formula	system	functional	remark	result
reaction Ti(C6H6)2* → Ti(cyclo[CCHCHCHCHCH])(C6H6)* + H* on Si-terminated C54-TiSi2(111) precovered with 8.8 Cl per nm²	supercell area of 1.82 nm²	harmonic transition-state theory on optB88-vdW//rev-vdW-DF2	the same calculation in rev-vdW-DF2 missed its lab check on clean surfaces' barriers; the layer has a lower arrangement that the search missed; the barrier may be far too high, as the path may not begin at the reactant's lowest pose; the surface itself rearranges; the layer rearranges into a higher form than its reference, and a lower one may exist; may include a further rebuilding of the surface; any barrier to entering the layer is left out; only an estimate, as no saddle converged; may be too fast, as any rise to the separated fragments isn't counted	log10 of the reaction probability per collision from the gas (300 °C, if the layer doesn't block it) -0.2
the reaction HCHO* → HCO* + H* on Ru(0001) precovered with 11.8 O per nm²	1.02 nm² cell	harmonic transition-state theory on RPBE//rev-vdW-DF2	the barrier may be too high, as the path starts above the reactants' lowest state; any barrier to entering the layer is left out	log10 of the reaction probability per collision from the gas (300 °C, if the layer doesn't block it) -13.5
reaction Al(iPr-amd)Cl2* → Al(iPr-amd)Cl* + Cl* on Al-terminated θ-CuAl2(001)	iPr-amd: N,N'-diisopropylacetamidinate	harmonic transition-state theory on rev-vdW-DF2	this method missed its lab check on barriers	log10 of the reaction probability per collision from the gas (300 °C) -0.2
reaction Rh(EtCp)(CO)2* → Rh(CO)2* + (EtCp)* on Rh(111) precovered with 7.6 CO per nm²	supercell area of 1.57 nm²	harmonic transition-state theory on optB88-vdW//rev-vdW-DF2	the same calculation in rev-vdW-DF2 missed its lab check on clean surfaces' barriers; any barrier to entering the layer is left out; only an estimate, as no saddle converged; may be too fast, as any rise to the separated fragments isn't counted	log10 of the reaction probability per collision from the gas (300 °C, if the layer doesn't block it) -2.3
the reaction Mo(CH2CHCH2)Cp(CO)2* → Mo(CH2CHCH2)(CO)2* + (Cp)* on Mo(110) precovered with 11.4 O per nm²	1.75 nm² cell	harmonic transition-state theory on optB88-vdW//rev-vdW-DF2	the same calculation in rev-vdW-DF2 missed its lab check on clean surfaces' barriers; the layer has a lower arrangement that the search missed; the layer rearranges into a higher form than its reference, and a lower one may exist; a lower path may have been missed; only an estimate, as no saddle converged; may be too fast, as any rise to the separated fragments isn't counted; DFT didn't follow the whole path	log10 of the reaction probability per collision from the gas (300 °C, if the layer doesn't block it) -19.5
reaction chd* → cyclo[CH2CHCHCHCHCH]* + H* on Ir(111) precovered with 1.9 (Cp) per nm²	1.61 nm² cell, chd: 1,3-cyclohexadiene	harmonic transition-state theory on RPBE//rev-vdW-DF2	the layer has a lower arrangement that the search missed; any barrier to entering the layer is left out; may be too fast, as any rise to the separated fragments isn't counted	log10 of the reaction probability per collision from the gas (300 °C, if the layer doesn't block it) -10.3
the reaction Ni(tmeda)Cl2* → NiCl2* + tmeda* on Ni/Si-terminated NiSi(111) precovered with 3.9 I per nm²	1.54 nm² cell, tmeda: tetramethylethylenediamine	harmonic transition-state theory on r2SCAN+rVV10//rev-vdW-DF2	the same calculation in rev-vdW-DF2 missed its lab check on clean surfaces' barriers; the path may rise further; any barrier to entering the layer is left out; only an estimate, as no saddle converged; may be too fast, as any rise to the separated fragments isn't counted; may be bound too weakly, as this method favours another spin	log10 of the reaction probability per collision from the gas (300 °C, if the layer doesn't block it) 0.0
the reaction WF6* → WF5* + F* on Si-terminated tetragonal WSi2(112) precovered with 18.5 W per nm²	1.24 nm² cell	harmonic transition-state theory on r2SCAN+rVV10//rev-vdW-DF2	the same calculation in rev-vdW-DF2 missed its lab check on clean surfaces' barriers; the layer is metastable; only an estimate, as no saddle converged; may be too fast, as any rise to the separated fragments isn't counted	log10 of the reaction probability per collision from the gas (300 °C) 0.0
the reaction Al(CH3)2Cl* → Al(CH3)2* + Cl* on Al/Sc-terminated Al3Sc(111) precovered with 7.7 Br per nm²	1.16 nm² cell	harmonic transition-state theory on rev-vdW-DF2	this method missed its lab check on clean surfaces' barriers; the saddle has no imaginary mode on a rigid slab; any barrier to entering the layer is left out; the saddle is mainly another motion than the bond's breaking; may be too fast, as any rise to the separated fragments isn't counted	log10 of the reaction probability per collision from the gas (300 °C, if the layer doesn't block it) -11.2
surface step Co(CH2CHCH2)(CO)3(ads) → Co(CO)3(ads) + CH2CHCH2(ads) on Co/Si-terminated CoSi(100) with a preadsorbed H coverage of 15.4 nm⁻²	supercell area of 1.56 nm²	harmonic transition-state theory on r2SCAN+rVV10//rev-vdW-DF2	the same calculation in rev-vdW-DF2 missed its lab check on clean surfaces' barriers; DFT didn't follow the whole path; the slab's lower magnetic state isn't used; may be too fast, as any rise to the separated fragments isn't counted	log10 of the reaction probability per collision from the gas (300 °C, if the layer doesn't block it) -4.0
the reaction Co(tmeda)Cl2* → Co(CH3N(CH3)CH2CHN(CH3)CH3)Cl2* + H* on Si-terminated CoSi2(111) precovered with 8.1 Cl per nm²	1.49 nm² cell, tmeda: tetramethylethylenediamine	harmonic transition-state theory on RPBE//rev-vdW-DF2	the barrier may be far too high, as the path may not begin at the reactant's lowest pose; the surface itself rearranges; may be too fast, as any rise to the separated fragments isn't counted	log10 of the reaction probability per collision from the gas (300 °C, if the layer doesn't block it) -33.1
reaction Ru(tmm)(CO)3* → Ru(CO)3* + tmm* on Al-terminated RuAl(100) precovered with 6.2 CH3 per nm²	1.61 nm² cell, tmm: trimethylenemethane	harmonic transition-state theory on RPBE//rev-vdW-DF2	a lower path may have been missed; DFT didn't follow the whole path; the saddle is mainly another motion than the bond's breaking; may be too fast, as any rise to the separated fragments isn't counted	log10 of the reaction probability per collision from the gas (300 °C, if the layer doesn't block it) -40.0
surface reaction Al(CH3)2Cl(ads) → Al(CH3)2(ads) + Cl(ads) on Al/Co-terminated CoAl(110) initially covered with CH3 at 6.6 per nm²	supercell area of 0.91 nm²	harmonic transition-state theory on RPBE//rev-vdW-DF2	the barrier may be too high, as the path starts above the reactants' lowest state; the saddle has no imaginary mode on a rigid slab; the layer rearranges into a higher form than its reference, and a lower one may exist; any barrier to entering the layer is left out	log10 of the reaction probability per collision from the gas (300 °C, if the layer doesn't block it) -24.7
Al(CH3)2Cl* ⟶ Al(CH3)Cl* + CH3* on Al/Ni-terminated NiAl(110) with a CH2CHCH2 areal density of 3.2 per nm²	supercell area of 0.94 nm²	harmonic transition-state theory on RPBE//rev-vdW-DF2	the barrier may be too high, as the path starts above the reactants' lowest state; the saddle has no imaginary mode on a rigid slab; may be too fast, as any rise to the separated fragments isn't counted	log10 of the reaction probability per collision from the gas (300 °C, if the layer doesn't block it) -17.9
the reaction NiCl2* → NiCl* + Cl* on Si-terminated NiSi2(111) precovered with 6.1 I per nm²	1.15 nm² cell	harmonic transition-state theory on r2SCAN+rVV10//rev-vdW-DF2	the same calculation in rev-vdW-DF2 missed its lab check on clean surfaces' barriers; any barrier to entering the layer is left out; further bonds break past the saddle	log10 of the reaction probability per collision from the gas (300 °C, if the layer doesn't block it) 0.0